DFT results

| Formula | Space group | Method | Position of the strongest Raman peak [1/cm] | Percentage contribution of the strongest mode to the total integrated Raman intensity | Raman efficiency (strongest line) [×10⁻⁹ per cm per sr] | Differential Raman cross section per unit volume summed over all lines [×10⁻⁹ per cm per sr] | Mean optical dielectric constant |
|---|---|---|---|---|---|---|---|
| BiB2O4F | #145 | DFT (r2SCAN) | 170 | 22 | 120 | 550 | 3.62 |
| Ca2TaWN5 | Cmc21 | DFT (r2SCAN) | 79 | 18 | 2600 | 14000 | 6.96 |
| ordered Sr0.5Ca0.5Se0.5S0.5 | #160 | r2SCAN+rVV10 and r2SCAN | 239 | 60 | 15 | 25 | 4.70 |
| Sr3Ge2O7 | #139 | DFT (r2SCAN) | 606 | 44 | 79 | 180 | 3.92 |
| Ba2BiInSe5 | #36 | r2SCAN+rVV10 and r2SCAN | 173 | 18 | 1900 | 11000 | 7.35 |
| Cu3NbTeSe3 | #160 | DFT (r2SCAN) | 222 | 51 | 4300 | 8500 | 7.45 |
| ordered Mg0.5Zn0.5SiAs2 | #82 | DFT (r2SCAN) | 136 | 32 | 1100 | 3600 | 9.90 |
| BaAg2GeTeS3 | P1 | r2SCAN+rVV10 and r2SCAN | 357 | 29 | 2400 | 8500 | 6.81 |